## Al1 Ga2 In3 O12 Zn3 (Cm, no. 8)
DFT-PBEsol results
formation energy referenced to the R3m phases of InGaZnO₄ and InAlZnO₄: -1.176 meV atom⁻¹

## Al1 Ga1 In2 O8 Zn2 (R3m, no. 160)
PBE+D3 results
remark: doubtful: it includes the strain energy of another functional's geometry
formation energy referenced to the R3m phases of InGaZnO₄ and InAlZnO₄: 2.181 meV atom⁻¹